Calculated properties

reaction Si3H8* → SiH3SiHSiH3* + H* on Si-terminated PtSi(011) (axes b < a < c) precovered with 4.4 PF3 per nm², 1.58 nm² of surface per periodic cell by rev-vdW-DF2 (remark: the layer has a lower arrangement that the search missed; the search may have missed a lower arrangement of the layer) → d$_{TS}$(Si-H), breaking bond 1.68 angstrom, magnitude of the TS imaginary frequency with the slab atoms held fixed 199 cm-1, transition-state net Bader charge of the adsorbate -0.01 e, ZPVE correction to the forward barrier height -0.05 eV